one W atom on free-standing graphene with a divacancy whose 4 rim atoms are replaced by N and O in turn / HSE06+rVV10 on r²SCAN+rVV10 geometries (remark: the same calculation in r2SCAN+rVV10 missed its lab check) / transition-state energy for penetration relative to the free atom -2.76 eV / E_TS for penetration vs. adatom on the pristine sheet -2.21 eV
one Na adatom on unsupported graphene with one missing C atom, under 6% biaxial tension / HSE06+rVV10 on r²SCAN+rVV10 geometries (remark: the same calculation in r2SCAN+rVV10 missed its lab check; the saddle is unconfirmed) / transition-state energy for penetration relative to the free atom 0.41 eV / E_TS for penetration vs. adatom on the pristine sheet 1.77 eV
one Br atom on free-standing monolayer 1H-WS2 with one S vacancy in the upper face / r²SCAN+rVV10 (remark: r2SCAN+rVV10 missed the one such barrier measured; bonds of the sheet break open) / transition-state energy for permeation relative to the free atom 6.36 eV / energy relative to ½ Br2 (at the transition state for passing through) 7.52 eV
single Na atom on freestanding 1H-TaS2 monolayer with one S vacancy in the top S layer / RPBE on rev-vdW-DF2 geometries (remark: the same calculation in r2SCAN+rVV10 missed its lab check) / transition-state energy for penetration relative to the free atom 2.35 eV / E_TS for penetration vs. adatom on the pristine sheet 5.04 eV
single Y atom on free-standing graphene with a C monovacancy whose 3 edge atoms are substituted by N / rev-vdW-DF2 on r²SCAN+rVV10 geometries (remark: the same calculation in r2SCAN+rVV10 missed its lab check; the highest hop lies on one face, not in the crossing) / transition-state energy for penetration relative to the free atom -3.00 eV / E_TS for penetration vs. adatom on the pristine sheet -1.31 eV
one W atom on suspended monolayer 1H-MoS2 where the two S atoms of one column are both exchanged for O / r²SCAN+rVV10 (remark: this method missed its lab check) / transition-state energy for penetration relative to the free atom -1.04 eV / transition-state energy for passing through the sheet, relative to bulk W 7.32 eV / E_TS for penetration vs. adatom on the pristine sheet 0.89 eV
one Re atom on free-standing pristine monolayer 1H-WS2 / rev-vdW-DF2 on r²SCAN+rVV10 geometries (remark: the same calculation in r2SCAN+rVV10 missed its lab check; a second code binds it more weakly) / transition-state energy for penetration relative to the free atom 0.83 eV
one Hf atom on free-standing monolayer 1T-ZrS2 with two S vacancies, one in each face and as close as they can be / rev-vdW-DF2 on r²SCAN+rVV10 geometries (remark: the same calculation in r2SCAN+rVV10 missed its lab check; includes a lasting relaxation of the sheet; the empty opening is metastable) / transition-state energy for penetration relative to the free atom -4.14 eV / E_TS for penetration vs. adatom on the pristine sheet 1.47 eV
isolated Pd atom on a suspended pristine 1T-ZrS2 monolayer / HSE06+rVV10 on r²SCAN+rVV10 geometries (remark: the same calculation in r2SCAN+rVV10 missed its lab check; may not be converged) / transition-state energy for penetration relative to the free atom -0.72 eV
isolated Mg atom on defective free-standing ML GaS (one V_S, upper face) / rev-vdW-DF2 on r²SCAN+rVV10 geometries (remark: the same calculation in r2SCAN+rVV10 missed its lab check) / transition-state energy for penetration relative to the free atom 0.71 eV / E_TS for penetration vs. adatom on the pristine sheet 0.88 eV
isolated Li atom on defective free-standing ML GaS (one V_S, upper face) / r²SCAN+rVV10 (remark: this method missed its lab check) / transition-state energy for penetration relative to the free atom -0.61 eV / transition-state energy for passing through the sheet, relative to bulk Li 1.01 eV / E_TS for penetration vs. adatom on the pristine sheet 0.58 eV
In adatom on a free-standing 1H-WSe2 monolayer with a V_Se2 column vacancy (top and bottom Se of the same column missing) / RPBE on r²SCAN+rVV10 geometries (remark: the same calculation in r2SCAN+rVV10 missed its lab check; the saddle is unconfirmed) / transition-state energy for penetration relative to the free atom 2.07 eV / E_TS for penetration vs. adatom on the pristine sheet 2.17 eV
Pt single atom on pristine 1H-phase MoSe2 monolayer, free-standing / HSE06+rVV10 on r²SCAN+rVV10 geometries (remark: the same calculation in r2SCAN+rVV10 missed its lab check; the top is a crossing of two electronic states) / transition-state energy for penetration relative to the free atom -0.79 eV
one Mg atom on free-standing monolayer InSe with one Se vacancy in the upper face / r²SCAN+rVV10 (remark: this method missed its lab check) / transition-state energy for penetration relative to the free atom -0.40 eV / transition-state energy for passing through the sheet, relative to bulk Mg 1.41 eV / E_TS for penetration vs. adatom on the pristine sheet -0.18 eV
one Ca atom on a free-standing 1H-MoS2 monolayer with an S tetravacancy, two adjacent sites vacant in both the top and bottom faces / RPBE on r²SCAN+rVV10 geometries (remark: the same calculation in r2SCAN+rVV10 missed its lab check) / transition-state energy for penetration relative to the free atom 0.80 eV / E_TS for penetration vs. adatom on the pristine sheet 1.55 eV
one W atom adsorbed on free-standing monolayer h-BN with a six-atom (one-ring) hole whose 6 rim atoms are each capped by one H / rev-vdW-DF2 on r²SCAN+rVV10 geometries (remark: the same calculation in r2SCAN+rVV10 missed its lab check; the top is a crossing of two electronic states) / transition-state energy for penetration relative to the free atom -0.40 eV / E_TS for penetration vs. adatom on the pristine sheet -0.06 eV